Within HSE06, Ga₆PAs₅ [C2] is found to have a mean As–neighbor distance (4 nearest neighbors) of 2.457 Å.
Within HSE06, CsVAs₂S₇ [C2] is found to have a mean As–neighbor distance (4 nearest neighbors) of 2.168 Å.
ZnSnAsSb [Cc] was studied in PBEsol, where its mean As–neighbor distance (4 nearest neighbors) equals 2.544 Å.
BaHfAs2O8 [C2/m] was studied in HSE06, where its mean As–neighbor distance (4 nearest neighbors) equals 1.686 Å.
In5NAsP2Sb [Pm] was studied in PBEsol, where its mean As–neighbor distance (4 nearest neighbors) equals 2.597 Å and its mean P–neighbor distance (4 nearest neighbors) equals 2.536 Å.
In₃AlSb₂As₂ [Amm2] was studied in r2SCAN, where its mean As–neighbor distance (4 nearest neighbors) equals 2.640 Å.
ScAg₃AsPO₈ [Cm] was studied in HSE06 (remark: doubtful: two programs disagree under PBEsol), where its mean As–neighbor distance (4 nearest neighbors) equals 1.691 Å.
CdSiAsP [I2₁2₁2₁] was studied in r2SCAN, where its mean As–neighbor distance (4 nearest neighbors) equals 2.491 Å.
Within r2SCAN, Sc2AsPO8 [Amm2] is found to have a mean As–neighbor distance (4 nearest neighbors) of 1.691 Å.
Ga₆As₄PSb [P1] was studied in HSE06, where its mean As–neighbor distance (4 nearest neighbors) equals 2.474 Å.
In₄AlP₃SbAs [Cm] was studied in HSE06, where its mean As–neighbor distance (4 nearest neighbors) equals 2.593 Å and its mean Sb–neighbor distance (4 nearest neighbors) equals 2.741 Å.
Within HSE06, InGa₃AsPSb₂ [I2₁2₁2₁] is found to have a mean As–neighbor distance (4 nearest neighbors) of 2.578 Å.